reaction Ti(C6H6)2* → Ti(cyclo[CCHCHCHCHCH])(C6H6)* + H* on Al-terminated Al3Ti(110); RPBE//rev-vdW-DF2 (remark: the barrier may be too low, as DFT didn't follow the whole path); energy of the transition state relative to the gas-phase reactant 1.02 eV
Ni–Hf pair (neutral atoms, isolated), lowest state found, E(AB) − E(A) − E(B); scalar-relativistic LDA (remark: not checked against measurements; lacks spin-orbit coupling, which matters here); interaction energy (1.6 Å apart) 0.370 eV; interaction energy (1.8 Å apart) -3.610 eV; interaction energy (2 Å apart) -4.840 eV
TiSi2 in Fddd, interstitial Ti, with a the shortest axis and c the longest; RPBE (remark: the same calculation in r2SCAN missed its lab check on diffusion in compounds); migration barrier (along a) 0.86 eV; activation energy of diffusion, formation plus migration (along a, stoichiometric crystal at 300 °C) 4.66 eV; migration barrier (along b) 0.96 eV; activation energy of diffusion, formation plus migration (along b, stoichiometric crystal at 300 °C) 4.76 eV; migration barrier (along c) 0.86 eV; activation energy of diffusion, formation plus migration (along c, stoichiometric crystal at 300 °C) 4.66 eV
gas-phase dissociative ionization e⁻ + In(dmae) → In + dmae⁺ (rearranged) + 2 e⁻, dmae: 2-dimethylaminoethoxo; CCSD(T)//ωB97X-D3(BJ) (remark: not checked against measurements); thermochemical threshold energy at 0 K 8.71 eV
B–Ni pair (neutral atoms, isolated), lowest state found, E(AB) − E(A) − E(B); scalar-relativistic LDA (remark: not checked against measurements); interaction energy (0.8 Å apart) 44.34 eV; interaction energy (0.9 Å apart) 23.18 eV; interaction energy (1 Å apart) 11.31 eV; interaction energy (1.1 Å apart) 4.279 eV; interaction energy (1.2 Å apart) -0.021 eV; interaction energy (1.3 Å apart) -2.643 eV
bare (110) face of molybdenum, tetrakis(dimethylamido)titanium adsorbed, lateral cell area: 1.12 nm²; RPBE//r2SCAN+rVV10 (remark: not checked against measurements); molecular adsorption energy (negative if bound) 0.04 eV
Mo(CO)6 on bare C-type (bixbyite) In2O3(111), molecular adsorbate, areal density 0.56 nm⁻²; r2SCAN+rVV10 (remark: the gap nearly closes, so it's sensitive to the cell and method; a bond of the surface opens); net Bader charge on the adsorbate -0.09 e; vacuum level shift on adsorption 0.64 eV
hydroxylated wurtzite ZnO(0001), with 5.6 bridging OH per nm², Cl atom (bonded to Zn of the surface; accepting an H bond from O) of reacted SiCl4 (split into Cl3Si (on O) and Cl (on Zn)), coverage 0.92 per nm²; PBEsol ΔSCF on r2SCAN+rVV10 geometries (remark: not checked against measurements; the slab has an unscreened polarization field; other products may be lower); core-level Cl 2p3/2 binding-energy shift (relative to Cl bonded to Si in gaseous SiCl4) -5.38 eV
CoCp(CO)2 adsorbed on Co(0001); r2SCAN+rVV10//rev-vdW-DF2 (remark: the same calculation in rev-vdW-DF2 missed its lab check; its magnetic state may differ from rev-vdW-DF2's); adsorption energy (negative if bound) -2.70 eV; formation energy (against Co(s), CH4(g), H2O(g) and H2(g)) 8.52 eV
a-Ga-Zn-O (cation ratio Ga:Zn = 1:1), Ga atom (neighbours O at 1.85, 1.87 and 1.90 Å; nearest metal Zn at 2.98 Å; 1.88 Å from the defect) with the most spin in its sphere at an O vacancy (charge +1; the missing O was bonded to 3 Ga; nearest metals Ga at 1.9 Å, Ga at 2.3 Å, Zn at 2.8 Å, Ga at 3.0 Å and Zn at 3.4 Å); LAK on r2SCAN geometries (remark: not checked against measurements; a learned potential made the glass; the isotropic part lacks core polarization; this form is never the stable one in HSE06); isotropic ⁶⁹Ga hyperfine coupling 2885 MHz; principal ⁶⁹Ga hyperfine value (smallest in size) 2808 MHz; principal ⁶⁹Ga hyperfine value (middle in size) 2809 MHz; principal ⁶⁹Ga hyperfine value (largest in size) 3039 MHz
H-covered In$_{0.5}$Ga$_{0.5}$P(001)-2×2, reaction AsH3(g) + H* → AsH2* + H2(g) (exchange with a surface group; the molecule's H atom bonds to the surface group's H atom, and the rest of the molecule stays on the surface) at a surface P atom, one H adsorbed on each dimer, 1.28 nm² slab cell; transition-state theory on RPBE//r2SCAN+rVV10 (remark: not checked against measurements; one random arrangement of the alloy); log10 of the rate of crossing the barrier in s⁻¹ (from the gas at 1 Torr, per free site, 400 °C) -8.9; log10 of the rate of crossing the barrier in s⁻¹ (from the gas at 1 Torr, per free site, 550 °C) -6.7; log10 of the rate of crossing the barrier in s⁻¹ (from the gas at 1 Torr, per free site, 700 °C) -5.3
HF adsorbate on the Ni/Si-terminated NiSi(111) facet; rev-vdW-DF2 (remark: this method missed its lab check); adsorption energy (negative if bound) -0.24 eV
parallel bilayer of PtS2 on H-MoTe2 midway between AbA BcA and AbA CaB stacking, bottom-up stacking notation, uppercase anions, strained into a commensurate 1×1 cell; optB86b-vdW (remark: not checked against measurements; sensitive to the choice of valence shells); energy relative to AbA BcA stacking 36.64 meV per unit cell; interlayer spacing between the facing atomic planes 3.242 Å
a-In-Zn-O (cation ratio In:Zn = 1:1), O atom (bonded to 1 In and 3 Zn at 1.95 to 2.17 Å), melt-quench model no. 3, without defects; LAK on r2SCAN geometries (remark: such values missed their lab check; a learned potential made the glass); quadrupole coupling C_Q of ¹⁷O -2.94 MHz
tetragonal (P42/nmc) ZrO2 with Cr on 12.5% of the cation sites and compensating vacancies on 3.12% of the O sites, stress-free, one quasi-random Zr28Cr4O62 cell; r2SCAN+rVV10 (remark: the tetragonal cell is distorted, and is tetragonal only on average); mean Bader charge of Cr 1.86 e; mean Bader charge of Zr 2.68 e; mean Bader charge of O -1.33 e
zinc-blende boron arsenide, point defect C$_{B}$, neutral charge state, 1 unpaired electron, defect concentration 1 × 10²⁰ cm⁻³; HSE06 (partly with r2SCAN force constants) + T-matrix and Boltzmann transport (remark: the same calculation in r2SCAN missed its lab check; leaves out scattering by the defect's spin or reorientation; rough, as its electronic state depends on the k-points; the force constants are rough); mean phonon-defect scattering rate (1.5 THz) 0.12 ns⁻¹; mean phonon-defect scattering rate (2 THz) 0.41 ns⁻¹; mean phonon-defect scattering rate (3 THz) 2.7 ns⁻¹; mean phonon-defect scattering rate (4 THz) 14 ns⁻¹; mean phonon-defect scattering rate (6 THz) 33 ns⁻¹; mean phonon-defect scattering rate (8 THz) 32 ns⁻¹
gaseous In(NEt2); ωB97M-V//PBE0-D3(BJ); ground-state spin multiplicity 1
amorphous HfO$_{2}$ with 6.7 OH per 100 Å² of surface, reaction [C5H9O2]* + HfCp(NMe2)3 → NMe2* + [C5H9O2]Hf(C5H5)(NMe2)2* (HfCp(NMe2)3 = (cyclopentadienyl)tris(dimethylamido)hafnium) at a full inhibitor layer of pivalic acid (bound by tBuCOOH + OH* → C5H9O2* + H2O; 3.3 per nm²), at a gas pressure of 10 Pa, in a 1.19 nm² simulation cell; transition-state theory on ωB97M-V//r2SCAN+rVV10 (remark: not checked against measurements; from a constrained structure, not a true saddle; one patch of a glass that a learned potential made; with estimated vibrations); log10 of the rate constant of the reaction from the adsorbed state in s⁻¹ (250 °C) -16.3
2H-WS2 (P63/mmc) with P on 6.25% of the S sites (2.3×10²¹ cm⁻³), bulk layered crystal, periodic array of neutral dopants, at the undoped r2SCAN+rVV10 lattice, no spin-orbit coupling; HSE06 on r2SCAN+rVV10 geometries (remark: not checked against measurements); shift on doping of the lowest level into which the valence band edge splits -0.874 eV; spectral weight of the lowest level into which the valence band edge splits 13 %; shift on doping of the second-lowest level into which the valence band edge splits 0.379 eV; spectral weight of the second-lowest level into which the valence band edge splits 87 %
Al(CH$_{2}$CHCH$_{2}$)(CH$_{3}$)(ads) → Al(CH$_{2}$CHCH$_{2}$)(ads) + CH$_{3}$(ads) on mixed-terminated (Al/Rh) RhAl(110); harmonic transition-state theory on r2SCAN+rVV10//rev-vdW-DF2 (remark: the same calculation in rev-vdW-DF2 missed its lab check on barriers); log10 of the forward rate constant in s⁻¹ (200 °C) 2.8; log10 of the forward rate constant in s⁻¹ (300 °C) 4.7; log10 of the forward rate constant in s⁻¹ (400 °C) 6.1; log10 of the backward rate constant in s⁻¹ (300 °C, per site at unit coverages) 7.9
Ta (tantalum) in Im$\bar{3}$m, #229, freestanding 3.98-nm-thick (110)-oriented thin film, 17-layer slab; DFT-r2SCAN; relaxed interlayer spacing (layers 1 and 2 from the top) 2.231 Å; relaxed interlayer spacing (layers 2 and 3 from the top) 2.340 Å; relaxed interlayer spacing (layers 3 and 4 from the top) 2.338 Å
monoclinic HfO$_{2}$ (P21/c) missing 1.56% of its O atoms, with the resulting vacancies uncompensated, Hf$_{32}$O$_{63}$ supercell in its lowest-energy orientation, clamped to the -2% biaxially strained (001) plane of the polar phase; DFT (LDA) (remark: not checked against measurements); shortest edge of the pseudocubic cell 4.877 Å; middle edge of the pseudocubic cell 5.078 Å; longest edge of the pseudocubic cell 5.281 Å
clean Si(100)-p(2×2) with buckled dimers, band of the Si-Cl stretch of Cl bonded to Si (mixed with the motion of the slab's own bonds; one mode per cell) at the reacting site after the step HfCl4 → HfCl3* + Cl*, lateral cell size 1.2 nm²; r2SCAN+rVV10 (remark: the product may have lower forms); mean length of the stretching bonds 2.074 Å; Cartesian force constant between the bond's two atoms (along the bond) 13.7 eV/Å²
Co–Mo pair (neutral atoms, isolated), lowest-lying state found, central collision (b = 0), energy in the centre-of-mass frame; scalar-relativistic PBE0 (remark: not checked against measurements); distance of closest approach (at 1 eV) 1.806 Å; distance of closest approach (at 3 eV) 1.625 Å; distance of closest approach (at 10 eV) 1.420 Å; distance of closest approach (at 30 eV) 1.227 Å; distance of closest approach (at 100 eV) 1.002 Å; distance of closest approach (at 300 eV) 0.798 Å
NbCp(CO)4 adsorbed on Si-terminated NbSi2(10-12) precovered with 15.6 Nb per nm², simulation cell of 2.05 nm² in the surface plane; optB88-vdW//rev-vdW-DF2 (remark: the same calculation in rev-vdW-DF2 missed its lab check on clean surfaces; the surface itself rearranges; it may split as it lands); adsorption energy (negative if bound) -8.82 eV
the reaction Rh(acac)(cod)* → Rh(cyclo[CH2CH2CHCHCH2CHCHCH])(acac)* + H* on Rh(111) precovered with 5.1 H per nm², 1.57 nm² cell, acac: acetylacetonate, cod: 1,5-cyclooctadiene; harmonic transition-state theory on RPBE//rev-vdW-DF2 (remark: any barrier to entering the layer is left out; may be too fast, as any rise to the separated fragments isn't counted); log10 of the reaction probability per collision from the gas (300 °C, if the layer doesn't block it) -22.1
S–Cs pair (neutral atoms, isolated), lowest-lying state found, central collision (b = 0), energy in the centre-of-mass frame; scalar-relativistic CCSD(T) (remark: not checked against measurements); distance of closest approach (at 1000 eV) 0.587 Å
wurtzite AlN with Mg on 16.7% of the cation sites and Ti on 16.7% of the cation sites, stress-free, one quasi-random Al32Mg8Ti8N48 cell, lowest unconstrained path found for polarization reversal in 48 formula units; r2SCAN+rVV10; volume per cation site (at the transition state) 22.35 Å³; c/a ratio (at the transition state) 1.581; calculated band gap (at the transition state) 1.95 eV
the gas-phase dissociative ionization e⁻ + Hf(SiMe3)Cl3 → Hf(SiMe3)Cl2 + Cl⁺ + 2 e⁻; r2SCAN-D4//ωB97X-D3(BJ) (remark: not checked against measurements); thermochemical threshold energy at 0 K 18.59 eV
a free-standing (110) film of 2 cation layers cut from tetragonal (P42/nmc) Hf0.5Zr0.5O2, indexed on a 3.6 × 3.6 × 5.2 Å cell, Hf and Zr in alternate planes, with 2 H2O taken up on each face per 26 Å² cell; r2SCAN+rVV10 (remark: not checked against measurements); surface stress along the cell's 5.06 Å edge (positive if tensile) -0.67 N/m; surface stress perpendicular to the cell's 5.06 Å edge (positive if tensile) -0.76 N/m; magnitude of the shear surface stress along the cell's 5.06 Å edge 0.03 N/m
Ag (silver) in Fm$\bar{3}$m, #225, point defect Ar$_{Ag}$; LAK + defect scattering theory; residual resistivity in the dilute limit 4.78 μΩ cm per at.%
(Sr, Sn)-codoped w-AlN with Sr on 12.5% and Sn on 12.5% of cation sites, fully relaxed, single Al$_{36}$Sr$_{6}$Sn$_{6}$N$_{48}$ SQS; r2SCAN+rVV10; volume per cation site 23.95 Å³; c/a ratio 1.599; mean internal parameter u 0.3823